DFT results

Task: estimate the r²SCAN result for an O atom (neighbours Ga at 1.83 Å (which has 4 O), Zn at 2.00 Å (5 O), In at 2.38 Å (6 O), In at 2.38 Å (5 O); 2.33 Å from the defect) at an O vacancy (charge +2; the missing O was bonded to 1 In, 1 Ga and 2 Zn; nearest metals Ga at 2.3 Å, Zn at 2.3 Å, Zn at 2.5 Å, In at 2.6 Å and Zn at 3.1 Å) in In-Ga-Zn oxide (amorphous, 3:2:1 metal atomic ratio) (remark: not checked against measurements; a learned potential made the glass; without the cell's charged background, about 0.2 eV higher per unit of positive charge; with the core hole its sign may differ).
Answer: initial-state contribution to the O 1s binding energy shift from the average over O atoms in the defect-free film 0.53 eV and change in the atom's initial-state O 1s binding energy on introducing the defect 0.83 eV